Computed values

nickel silicide Ni3Si in Pm-3m, cubic, interstitial C (C_{i}) by r2SCAN (remark: with a doubt in its output) → C–host binding energy for a single guest atom -1.74 eV